DFT results

Crystal & Space group & System & Theory & Result \\
\hline
Ti$_{2}$CN(10$\bar{1}$0) surface & R$\bar{3}$m & 3.5 Å film & PBEsol & mean distance to the nearest neighbour 1.980 Å; distance between the film's outermost nuclei 2.131 Å; shortest distance between two atoms 1.950 Å \\
VSnSe3S & - & sheet & PBEsol & mean distance to the nearest neighbour 2.444 Å; height between the outermost atoms 3.085 Å; lattice constant a 3.446 Å; lattice constant b 6.535 Å; mean distance from Se to its 3 nearest neighbours 2.601 Å; mean distance from S to its 3 nearest neighbours 2.487 Å \\
TaInSe$_{2}$(11$\bar{2}$0) surface & P$\bar{6}$m2 & 10.2 Å film & PBEsol & mean distance to the nearest neighbour 2.633 Å; distance between the film's outermost nuclei 8.700 Å; shortest distance between two atoms 2.442 Å \\
PtPdSi$_{2}$(010) surface & Pmc2$_{1}$ & 6.1 Å film & PBE & mean distance to the nearest neighbour 2.390 Å; distance between the film's outermost nuclei 4.755 Å; shortest distance between two atoms 2.359 Å \\